Calculations on polar orthorhombic (Pca21) HfO2 with Co on 9.38% of the cation sites and compensating vacancies on 4.69% of the O sites (stress-free, one quasi-random Hf29Co3O61 cell, uniform polarization reversal through the tetragonal structure) with DFT (PBEsol) (remark: not checked against measurements) yield a switching barrier of 21.9 meV per formula unit and an energy of the reversed state relative to the start, with the dopants left in place of 6.9 meV per formula unit.

With HSE06 on r2SCAN+rVV10 geometries, we obtain for polar orthorhombic (Pca21) HfO2 with Sr on 3.12% of the cation sites and compensating vacancies on 1.56% of the O sites ((111) film at -2% biaxial strain, one quasi-random Hf31SrO63 cell, lowest unconstrained path found for polarization reversal in 32 formula units) (remark: not checked against measurements) a switching barrier of 26.7 meV per formula unit.